First-principles data

HSE predicts that gallium-site manganese (Mn$_{Ga}$) in zincblende gallium arsenide in F$\bar{4}$3m (charge 0, spin 2, about C3v symmetry, nucleus: Ga with 4 As at 2.45 to 2.46 Å, 4.0 Å from the atom with the most spin, mean of 3 alike) (remark: the isotropic part lacks core polarization) has a principal value of A(⁶⁹Ga) closest to zero of 16.4 MHz, a middle principal value of A(⁶⁹Ga) by magnitude of 17.2 MHz and a ⁶⁹Ga A-tensor eigenvalue of largest magnitude of 17.4 MHz.

HSE gives the tungsten interstitial (W$_{i}$) in wurtzite gallium nitride in P6$_3$mc (charge +1, spin 1/2, about Cs symmetry, nucleus: Ga with 4 N at 1.93 to 1.96 Å, 4.01 Å from the atom with the most spin, mean of 2 alike) (remark: the isotropic part lacks core polarization) a principal value of A(⁶⁹Ga) closest to zero of -6.99 MHz, a middle principal value of A(⁶⁹Ga) by magnitude of -9.01 MHz and a ⁶⁹Ga A-tensor eigenvalue of largest magnitude of -9.87 MHz.

HSE predicts that Tc at the Ga position in monoclinic Ga2O3 (charge +2, spin 1, on the Ga site with 6 O at a mean 2.00 Å, about C1 symmetry, nucleus: Ga with 4 O at 1.82 to 1.87 Å, 3.39 Å from the atom with the most spin) (remark: the isotropic part lacks core polarization) has a principal value of A(⁶⁹Ga) closest to zero of 18.1 MHz, a middle principal value of A(⁶⁹Ga) by magnitude of 18.4 MHz and a ⁶⁹Ga A-tensor eigenvalue of largest magnitude of 24.2 MHz.

HSE gives Tc on Ga's site in InGaZnO4 in P2/m (Ga and Zn ordered in rows, charge 0, spin 2, about Cs symmetry, nucleus: Ga with 5 O at 1.84 to 2.23 Å, 3.41 Å from the atom with the most spin, mean of 2 alike) (remark: the isotropic part lacks core polarization) a principal value of A(⁶⁹Ga) closest to zero of 28.4 MHz, a middle principal value of A(⁶⁹Ga) by magnitude of 29.0 MHz and a ⁶⁹Ga A-tensor eigenvalue of largest magnitude of 32.4 MHz.

HSE predicts that C on O's site next to Ga on Al's site in alpha-Al2O3 in R-3c (charge +3, spin 1/2, about C1 symmetry, nucleus: Ga with 5 O at 1.91 to 2.05 Å and 1 C at 2.12 Å, part of the defect, 2.12 Å from the atom with the most spin) (remark: the isotropic part lacks core polarization) has a principal value of A(⁶⁹Ga) closest to zero of 76.6 MHz, a middle principal value of A(⁶⁹Ga) by magnitude of 79.0 MHz and a ⁶⁹Ga A-tensor eigenvalue of largest magnitude of 135 MHz.

HSE gives Ga on Si's site next to Mg on Si's site in 4H-SiC in P63mc (4H polytype, charge 0, spin 3/2, on the hexagonal site of Si and the quasi-cubic site of Si, about Cs symmetry, nucleus: Ga with 4 C at 1.99 Å, part of the defect, 1.99 Å from the atom with the most spin) (remark: the isotropic part lacks core polarization) a principal value of A(⁶⁹Ga) closest to zero of -27.4 MHz, a middle principal value of A(⁶⁹Ga) by magnitude of -34.9 MHz and a ⁶⁹Ga A-tensor eigenvalue of largest magnitude of -36.5 MHz.

HSE gives germanium-site gallium next to germanium-site silicon (Ga$_{Ge}$–Si$_{Ge}$) in rutile germania in P4$_2$/mnm (charge 0, spin 1/2, about Cs symmetry, nucleus: Ga with 6 O at 1.89 to 2.08 Å, part of the defect, 2.08 Å from the atom with the most spin) (remark: the isotropic part lacks core polarization) a principal value of A(⁶⁹Ga) closest to zero of -29.4 MHz, a middle principal value of A(⁶⁹Ga) by magnitude of -30.2 MHz and a ⁶⁹Ga A-tensor eigenvalue of largest magnitude of -31.6 MHz.